Calculated properties

Within BEEF-vdW, CuMnSc2Si4 (Amm2, #38) (biaxially strained by -2.4% in the (001) plane) is found to have a mean density of states in a window of roughly ±0.2 eV centred on E_F of 0.569 states/eV per atom, a strain energy of 17.20 meV/atom and a direction-averaged in-plane stress σ_ip (positive for tension) of -7.817 GPa.

Within EAM (force field), CoNiAl6 (P-6m2) is found to have an elastic stiffness coefficient c11 of -111.1 GPa, an elastic stiffness coefficient c12 of 232.1 GPa, an elastic stiffness coefficient c13 of 45.89 GPa, an elastic stiffness coefficient c33 of 130.5 GPa and an elastic stiffness coefficient c44 of 2.16 GPa.